Calculated properties

V₆CrRh in #65
functional: r2SCAN meta-GGA
nearest neighbours (V–Cr): 2.50 Å
nearest neighbours (V–V): 2.54 Å
nearest neighbours (V–Rh): 2.58 Å

CeClF₂ in #63
functional: r²SCAN+U
effective density of valence states at 300 K: 2.2e+21 per cm³
distance to the next valence band of its spin: 0.00 eV
distance to the valence top of the other spin: 2.10 eV

InSiTe in #166
functional: r²SCAN+rVV10
electron density of states mass: 0.36 m_e
effective density of conduction states at 300 K: 5.5e+18 per cm³
distance to the next conduction band: 1.10 eV
hole mass: 0.28 m_e
hole density of states mass: 0.52 m_e
effective density of valence states at 300 K: 9.4e+18 per cm³

Rb₆Au₂OF in #166
functional: r²SCAN+rVV10
colour CIELAB (L*): 30
colour CIELAB (a*): 3
colour CIELAB (b*): -9
colour CIELAB (C*): 9

La₂MnPt₃Si₄ in #115
functional: r2SCAN meta-GGA
shear modulus: 64.5 GPa
Young's modulus: 167 GPa
Poisson ratio: 0.29
density: 9.33 g/cm³
hydrostatic bulk modulus: 133 GPa
universal anisotropy index: 0.32

Cr₂Ni₅Ru in #71
functional: r2SCAN meta-GGA
mean interband ε2 from 800 to 2500 nm: 59

Ti₂MoZn in #225
functional: r2SCAN meta-GGA
bulk modulus: 155 GPa

Rb4Cu2BiSb in Amm2
functional: r²SCAN+rVV10
distance to the next valence band: 0.13 eV

Ca₄ZnTa₃N₈ in #166
functional: r2SCAN meta-GGA
plasma frequency: 3.32 eV
rms Fermi velocity: 6.11 ×10⁵ m/s
resistivity times mean free path: 27.3 ×10⁻¹⁶ Ω m²
lowest plasma frequency: 3.06 eV
highest plasma frequency: 3.44 eV
resistivity times mean free path along best axis: 25.9 ×10⁻¹⁶ Ω m²

Na3LiBe2H8 in P-3m1
functional: r2SCAN meta-GGA
electron mass (in the ab plane): 0.52 m_e
electron mass (along c): 0.63 m_e

CsTlSeO3 in P-3m1
functional: r2SCAN meta-GGA
calculated band gap: 3.2 eV

yttrium oxyorthosilicate in #62
functional: r2SCAN meta-GGA
electrons per atom (filled shells, Y 4d): 1.1
band centre from the valence band top (filled shells, Y 4d): -3.02 eV
electrons per atom (filled shells, Si 3p): 0.9
band centre from the valence band top (filled shells, Si 3p): -4.73 eV
electrons per atom (filled shells, O 2p): 5.0
band centre from the valence band top (filled shells, O 2p): -2.62 eV